First-principles data

We ran r²SCAN molecular dynamics on one impact of a neutral 8 eV He atom on clean W(100) (incident along the normal, on a line that passes 1.16 Å from W at the top and 1.63 Å from W at the top, slab at 0 K) (remark: one trajectory, not a mean) and found that its final kinetic energy of the remaining atoms after 109 fs is 0.20 eV, its final ΔE_pot (t = 109 fs) is 0.64 eV and its energy dissipated by the damping representing the surrounding solid by the end of the 109 fs run is 0.04 eV.
When one impact of a neutral 35 eV Ar atom on surface-fluorinated monoclinic HfO2(-111) (F areal density 18.3 nm⁻²) (incident along the normal, aimed at a point 0.1 Å from the highest Hf atom, on a line that passes 0.54 Å from F 1.8 Å above the top and 0.10 Å from Hf at the top, slab at 0 K) is calculated with r²SCAN molecular dynamics (remark: one trajectory, not a mean), the final kinetic energy of the remaining atoms after 319 fs is 9.18 eV, the final ΔE_pot (t = 319 fs) is 11.25 eV and the energy dissipated by the damping representing the surrounding solid by the end of the 319 fs run is 9.99 eV.
We ran r²SCAN molecular dynamics on one impact of a neutral 35 eV Ar atom on single MoS2 sheet (incident along the normal, aimed at a point 0.1 Å from the middle of the widest gap between the top atoms, on a line that passes 1.73 Å from S at the top and 1.87 Å from S at the top, slab at 0 K) (remark: one trajectory, not a mean) and found that its final kinetic energy of the remaining atoms after 349 fs is 12.70 eV, its final ΔE_pot (t = 349 fs) is 11.06 eV and its energy dissipated by the damping representing the surrounding solid by the end of the 349 fs run is 2.07 eV.
When one impact of a neutral 4 eV Xe atom on clean Pt(111) (incidence angle 45° from the surface normal, impact parameters 1.40 and 1.12 Å to two top-layer Pt atoms, slab at 0 K) is calculated with r²SCAN molecular dynamics (remark: one trajectory, not a mean), the final kinetic energy of the remaining atoms after 509 fs is 0.48 eV, the final ΔE_pot (t = 509 fs) is 0.66 eV and the energy dissipated by the damping representing the surrounding solid by the end of the 509 fs run is 0.45 eV.
When one impact of a neutral 15 eV Ar atom on Cl-passivated 2×1 Si(100) surface with each dimer atom capped by a single Cl (incident along the normal, aimed at a point 0.1 Å from the middle of the widest gap between the top atoms, on a line that passes 1.90 Å from Si 1.2 Å below the top and 0.15 Å from Si 2.5 Å below the top, slab at 0 K) is calculated with r²SCAN molecular dynamics (remark: the total energy wasn't well conserved; one trajectory, not a mean), the final kinetic energy of the remaining atoms after 602 fs is 1.97 eV, the final ΔE_pot (t = 602 fs) is 7.62 eV and the energy dissipated by the damping representing the surrounding solid by the end of the 602 fs run is 4.20 eV.
When one impact of a neutral 5 eV Ar atom on (0001) plane of graphite (incidence angle 45° from the surface normal, impact parameters 1.26 and 0.43 Å to two top-layer C atoms, slab at 0 K) is calculated with r²SCAN molecular dynamics (remark: the total energy wasn't well conserved; one trajectory, not a mean), the final kinetic energy of the remaining atoms after 229 fs is 1.45 eV, the final ΔE_pot (t = 229 fs) is 0.46 eV and the energy dissipated by the damping representing the surrounding solid by the end of the 229 fs run is 0.52 eV.
We ran r²SCAN molecular dynamics on one impact of a neutral 35 eV Ar atom on MgO(100) surface without adsorbates (incident along the normal, on a line that passes 1.09 Å from O at the top and 1.11 Å from Mg at the top, slab at 0 K) (remark: the total energy wasn't well conserved; one trajectory, not a mean) and found that its final kinetic energy of the remaining atoms after 260 fs is 9.69 eV, its final ΔE_pot (t = 260 fs) is 11.11 eV and its energy dissipated by the damping representing the surrounding solid by the end of the 260 fs run is 7.91 eV.
We ran r²SCAN molecular dynamics on one impact of a neutral 25 eV Ar atom on Cl:Si0.5Ge0.5(100)-2×1 with one terminal Cl on each of the two atoms of every dimer (incident along the normal, aimed at a point 0.1 Å from the highest atom, which is Cl, on a line that passes 0.10 Å from Cl 2.0 Å above the top and 0.75 Å from Ge at the top, slab at 0 K) (remark: one trajectory, not a mean) and found that its final kinetic energy of the remaining atoms after 498 fs is 5.59 eV, its final ΔE_pot (t = 498 fs) is 13.12 eV and its energy dissipated by the damping representing the surrounding solid by the end of the 498 fs run is 4.99 eV.